Calculated properties

PNO [P32] / hybrid DFT (HSE06) (remark: doubtful: it includes the strain energy of another functional's geometry) / energy relative to the I212121 structure: 35.35 meV/atom